Q: What does r²SCAN+rVV10 give for the reaction Mg-O-H* + SiCl4 → Mg-O-SiCl3* + HCl (next cycle's ligand exchange; following O-H* + MgCp2 → O-Mg(C5H5)* + CpH and then O-Mg(C5H5)* + H2O → O-Mg(OH)* + CpH; the grafted Mg is bonded to two O and one OH of the surface) on α-cristobalite SiO2(101) with 4.9 single silanols per nm² (1.63 nm² cell) (remark: the starting surface has a lower form)?
A: The pre-reaction HOMO level of the slab relative to E_vac is -7.20 eV, the lowest unoccupied orbital energy of the unreacted slab on the vacuum scale is -1.58 eV, the post-reaction HOMO level of the slab relative to E_vac (any gaseous by-product removed) is -7.60 eV and the vacuum-aligned lowest empty level of the slab after reaction and purge of any gaseous product is -1.76 eV.